Calculated properties

[r2SCAN] Ba2Au4Sn3Sb [P-4m2]: mean Bader charge on barium atoms = 1.33 e, mean Bader charge on gold atoms = -0.92 e, mean Bader charge on tin atoms = 0.33 e, mean Bader charge on antimony atoms = 0.01 e
[r2SCAN] Cu2In2Sn [C2/c]: mean Bader charge on copper atoms = -0.32 e, mean Bader charge on indium atoms = 0.23 e, mean Bader charge on tin atoms = 0.18 e
[r2SCAN+U+rVV10] RbTlFeCl5 [C2/c]: mean Bader charge on rubidium atoms = 0.88 e, mean Bader charge on thallium atoms = 0.77 e, mean Bader charge on iron atoms = 1.61 e, mean Bader charge on chlorine atoms = -0.65 e
[r2SCAN+rVV10] Tl2US3 [P21/m]: mean Bader charge on thallium atoms = 0.59 e, mean Bader charge on uranium atoms = 2.09 e, mean Bader charge on sulfur atoms = -1.09 e
[r2SCAN] V6AuGa [C2/m]: mean Bader charge on vanadium atoms = 0.37 e, mean Bader charge on gold atoms = -1.72 e, mean Bader charge on gallium atoms = -0.50 e
[r2SCAN+rVV10] RaGdAuSe3 [Cmcm]: mean Bader charge on radium atoms = 1.49 e, mean Bader charge on gadolinium atoms = 1.86 e, mean Bader charge on gold atoms = -0.22 e, mean Bader charge on selenium atoms = -1.04 e
[r2SCAN] RhGeO4 [Cmmm]: mean Bader charge on rhodium atoms = 1.71 e, mean Bader charge on germanium atoms = 2.55 e, mean Bader charge on oxygen atoms = -1.07 e
[r2SCAN] BaCaZn2Ga2 [P-3m1]: mean Bader charge on barium atoms = 1.23 e, mean Bader charge on calcium atoms = 1.32 e, mean Bader charge on zinc atoms = -0.49 e, mean Bader charge on gallium atoms = -0.78 e
[r2SCAN] MoCr2 [Cmcm]: mean Bader charge on molybdenum atoms = -0.33 e, mean Bader charge on chromium atoms = 0.16 e
[r2SCAN] Hf6RhAs2 [P-62m]: mean Bader charge on hafnium atoms = 1.02 e, mean Bader charge on rhodium atoms = -2.38 e, mean Bader charge on arsenic atoms = -1.87 e
[r2SCAN] TiRhZn2 [F-43m]: mean Bader charge on titanium atoms = 1.39 e, mean Bader charge on rhodium atoms = -1.31 e, mean Bader charge on zinc atoms = -0.04 e
[r2SCAN] CaNi2CuGa4 [R-3m]: mean Bader charge on calcium atoms = 1.38 e, mean Bader charge on nickel atoms = -0.51 e, mean Bader charge on copper atoms = -0.10 e, mean Bader charge on gallium atoms = -0.06 e
[r2SCAN] Rh4IrCu [C2/m]: mean Bader charge on rhodium atoms = -0.02 e, mean Bader charge on iridium atoms = -0.15 e, mean Bader charge on copper atoms = 0.22 e
[r2SCAN+rVV10] C15H13Cl2N3O5Pt [P-1]: mean Bader charge on nitrogen atoms = -1.24 e, mean Bader charge on hydrogen atoms = 0.20 e, mean Bader charge on platinum atoms = 0.81 e, mean Bader charge on carbon atoms = 0.20 e, mean Bader charge on oxygen atoms = -1.09 e, mean Bader charge on chlorine atoms = 1.37 e
[r2SCAN+rVV10] C10H22O2 [P21/c]: mean Bader charge on carbon atoms = 0.12 e, mean Bader charge on hydrogen atoms = 0.05 e, mean Bader charge on oxygen atoms = -1.20 e
[r2SCAN] ZrNi6Ga6 [Immm]: mean Bader charge on zirconium atoms = 1.58 e, mean Bader charge on nickel atoms = -0.37 e, mean Bader charge on gallium atoms = 0.11 e
[r2SCAN] Y2Zr3Ni2 [C2/m]: mean Bader charge on yttrium atoms = 1.29 e, mean Bader charge on zirconium atoms = 0.51 e, mean Bader charge on nickel atoms = -2.05 e
[r2SCAN] Ge3As4 [P-43m]: mean Bader charge on germanium atoms = 0.41 e, mean Bader charge on arsenic atoms = -0.31 e
[r2SCAN] Zr2IrZn [P21/m]: mean Bader charge on zirconium atoms = 1.54 e, mean Bader charge on iridium atoms = -2.34 e, mean Bader charge on zinc atoms = -0.74 e
[r2SCAN] La2Ag4Zn3Ga [P-4m2]: mean Bader charge on lanthanum atoms = 1.57 e, mean Bader charge on silver atoms = -0.69 e, mean Bader charge on zinc atoms = -0.08 e, mean Bader charge on gallium atoms = -0.13 e
[r2SCAN+rVV10] C6H7Cl2N [P21/c]: mean Bader charge on carbon atoms = 0.18 e, mean Bader charge on hydrogen atoms = 0.19 e, mean Bader charge on nitrogen atoms = -1.38 e, mean Bader charge on chlorine atoms = -0.52 e
[r2SCAN] Fe2RhPt5 [Pbam]: mean Bader charge on iron atoms = 1.01 e, mean Bader charge on rhodium atoms = -0.03 e, mean Bader charge on platinum atoms = -0.40 e
[r2SCAN] Cr2SeS2 [Immm]: mean Bader charge on chromium atoms = 1.37 e, mean Bader charge on selenium atoms = -0.94 e, mean Bader charge on sulfur atoms = -0.90 e
[r2SCAN+rVV10] C18H14F4I2N4 [C2/m]: mean Bader charge on carbon atoms = 0.36 e, mean Bader charge on hydrogen atoms = 0.05 e, mean Bader charge on nitrogen atoms = -1.27 e, mean Bader charge on iodine atoms = 0.32 e, mean Bader charge on fluorine atoms = -0.69 e
[r2SCAN+rVV10] Fr3RbSe2 [P-4m2]: mean Bader charge on francium atoms = 0.73 e, mean Bader charge on rubidium atoms = 0.78 e, mean Bader charge on selenium atoms = -1.48 e
[r2SCAN] Ca5Ag2Ga [I4/mcm]: mean Bader charge on calcium atoms = 1.27 e, mean Bader charge on silver atoms = -1.74 e, mean Bader charge on gallium atoms = -2.85 e
[r2SCAN+rVV10] AuCH5SBr3 [P1]: mean Bader charge on gold atoms = 0.39 e, mean Bader charge on carbon atoms = -0.17 e, mean Bader charge on hydrogen atoms = 0.12 e, mean Bader charge on sulfur atoms = 0.32 e, mean Bader charge on bromine atoms = -0.38 e
[r2SCAN] CaMgPtSn [Cmc21]: mean Bader charge on calcium atoms = 1.38 e, mean Bader charge on magnesium atoms = 1.49 e, mean Bader charge on platinum atoms = -2.22 e, mean Bader charge on tin atoms = -0.64 e
[r2SCAN] SrMgRhCu [R3m]: mean Bader charge on strontium atoms = 1.34 e, mean Bader charge on magnesium atoms = 1.43 e, mean Bader charge on rhodium atoms = -1.90 e, mean Bader charge on copper atoms = -0.86 e
[r2SCAN] WCo2Rh [Amm2]: mean Bader charge on tungsten atoms = 0.84 e, mean Bader charge on cobalt atoms = -0.10 e, mean Bader charge on rhodium atoms = -0.65 e
[r2SCAN] Sr2AgSn3 [Cm]: mean Bader charge on strontium atoms = 1.35 e, mean Bader charge on silver atoms = -0.61 e, mean Bader charge on tin atoms = -0.69 e
[r2SCAN] MgAu2(SO4)4 [Fdd2]: mean Bader charge on magnesium atoms = 1.82 e, mean Bader charge on gold atoms = 1.33 e, mean Bader charge on sulfur atoms = 4.06 e, mean Bader charge on oxygen atoms = -1.30 e